Compound  Symmetry  Method  Mean distance from the O site to its 4 nearest neighbours [Å]
MgCu2SiO3Se  Cm, monoclinic  r2SCAN  2.024